Computed values

B2GP-PLYP-D3(BJ)//ωB97X-D3(BJ) run on gas-phase dissociative electron attachment e⁻ + HfCp2Cl → HfCp2 + Cl⁻ (remark: not checked against measurements; a ground state's spin is unsure) finished: thermochemical threshold Eth(0 K) = 1.99 eV
PBE0-D3(BJ)//ωB97X-D3(BJ) run on gas-phase dissociative electron attachment e⁻ + GeF4(NMe3) → GeF4⁻ + NMe3 (remark: not checked against measurements) finished: thermochemical threshold Eth(0 K) = -0.57 eV
ωB97M-V//ωB97X-D3(BJ) run on gas-phase dissociative electron attachment e⁻ + Si(NHSiMe3) → Si + NHSiMe3⁻ (remark: not checked against measurements) finished: thermochemical threshold Eth(0 K) = 2.84 eV
r2SCAN-D4//ωB97X-D3(BJ) run on dissociative electron attachment to gas-phase (CF3)2CHOH forming CF3⁻ and CF3CHOH, parent molecule: hexafluoroisopropanol (remark: not checked against measurements) finished: thermochemical threshold Eth(0 K) = 1.93 eV
CCSD(T)//ωB97X-D3(BJ) run on gas-phase dissociative electron attachment e⁻ + Hf(NMe2)2 → Hf(NMe2) + NMe2⁻ (remark: not checked against measurements) finished: thermochemical threshold Eth(0 K) = 3.55 eV
ωB97M-V//ωB97X-D3(BJ) run on In(CF3)(g) + e⁻ → In(g) + CF3⁻(g) (remark: not checked against measurements) finished: thermochemical threshold Eth(0 K) = 0.67 eV
CCSD(T)//ωB97X-D3(BJ) run on Sn(NH2)(g) + e⁻ → Sn(g) + NH2⁻(g) (remark: not checked against measurements; an atom's spin-orbit lowering may be too small) finished: thermochemical threshold Eth(0 K) = 2.29 eV
r2SCAN-D4//ωB97X-D3(BJ) run on gas-phase ion-pair formation e⁻ + Mg(vinyl)Cl → Mg(vinyl)⁺ + Cl⁻ + e⁻ (remark: not checked against measurements) finished: thermochemical threshold Eth(0 K) = 8.04 eV
r2SCAN-D4//ωB97X-D3(BJ) run on dissociative electron attachment to gas-phase TaCl4(OCH2CF3) forming OCH2CF3⁻ and TaCl4 (remark: not checked against measurements) finished: thermochemical threshold Eth(0 K) = 1.63 eV
CCSD(T)//ωB97X-D3(BJ) run on gas-phase DEA reaction WF2Cl2 + e⁻ → WF2Cl + Cl⁻ (remark: not checked against measurements) finished: thermochemical threshold Eth(0 K) = 0.10 eV
r2SCAN-D4//ωB97X-D3(BJ) run on gas-phase DEA reaction CrH2 + e⁻ → CrH + H⁻ (remark: not checked against measurements) finished: thermochemical threshold Eth(0 K) = 1.39 eV
PBE0-D3(BJ)//ωB97X-D3(BJ) run on the gas-phase dissociative electron attachment e⁻ + PbOF → PbO⁻ + F (remark: not checked against measurements) finished: thermochemical threshold Eth(0 K) = 2.04 eV
r2SCAN-D4//ωB97X-D3(BJ) run on reaction SnFBr(g) + e⁻ → SnF⁺(g) + Br(g) + 2e⁻ (remark: not checked against measurements) finished: thermochemical threshold Eth(0 K) = 10.90 eV
PBE0-D3(BJ)//ωB97X-D3(BJ) run on gas-phase dissociative ionization e⁻ + tBu-amd → CH3CNC(CH3)3⁺ + NtBu + 2 e⁻, parent molecule: the neutral radical of the N,N'-di-tert-butylacetamidinato ligand (remark: not checked against measurements) finished: thermochemical threshold Eth(0 K) = 8.47 eV
r2SCAN-D4//ωB97X-D3(BJ) run on reaction CH2CN(g) + e⁻ → CHCN⁺(g) + H⁻(g) + e⁻, parent molecule: cyanomethyl radical (remark: not checked against measurements) finished: thermochemical threshold Eth(0 K) = 14.32 eV
B2GP-PLYP-D3(BJ)//ωB97X-D3(BJ) run on reaction ZnFI(g) + e⁻ → ZnF⁺(g) + I(g) + 2e⁻ (remark: not checked against measurements) finished: thermochemical threshold Eth(0 K) = 12.64 eV
B2GP-PLYP-D3(BJ)//ωB97X-D3(BJ) run on gas-phase DEA reaction ZrCl4(OH2) + e⁻ → ZrCl3(OH2) + Cl⁻ (remark: not checked against measurements) finished: thermochemical threshold Eth(0 K) = 1.30 eV
B2GP-PLYP-D3(BJ)//ωB97X-D3(BJ) run on ion-pair process e⁻ + NbCl5(NH3) → [NbCl5]⁻ + [NH3]⁺ + e⁻ (gas phase) (remark: not checked against measurements) finished: thermochemical threshold Eth(0 K) = 8.08 eV
ωB97M-V//ωB97X-D3(BJ) run on gas-phase reaction e + (SiH3)2O → SiH2(OSiH3) + H⁺ + 2e (remark: not checked against measurements) finished: thermochemical threshold Eth(0 K) = 17.42 eV
ωB97M-V//ωB97X-D3(BJ) run on the gas-phase dissociative ionization e⁻ + RhCp(PMe3) → Rh(PMe3) + Cp⁺ + 2 e⁻ (remark: not checked against measurements; a ground state's spin is unsure) finished: thermochemical threshold Eth(0 K) = 11.21 eV
ωB97M-V//ωB97X-D3(BJ) run on gas-phase dissociative electron attachment e⁻ + Hhfac → CF3C(OH)CC(O)CF3⁻ + H, parent molecule: hexafluoroacetylacetone (enol) (remark: not checked against measurements) finished: thermochemical threshold Eth(0 K) = 1.75 eV
B2GP-PLYP-D3(BJ)//ωB97X-D3(BJ) run on reaction SnF(NH2)2(g) + e⁻ → Sn(NH2)2⁺(g) + F⁻(g) + e⁻ (remark: not checked against measurements) finished: thermochemical threshold Eth(0 K) = 8.15 eV
CCSD(T)//ωB97X-D3(BJ) run on the gas-phase dissociative electron attachment e⁻ + LaH(OMe)2 → La(OMe)2 + H⁻ (remark: not checked against measurements) finished: thermochemical threshold Eth(0 K) = 2.03 eV
PBE0-D3(BJ)//ωB97X-D3(BJ) run on the gas-phase dissociative ionization e⁻ + ClOF → ClO + F⁺ + 2 e⁻ (remark: not checked against measurements) finished: thermochemical threshold Eth(0 K) = 18.94 eV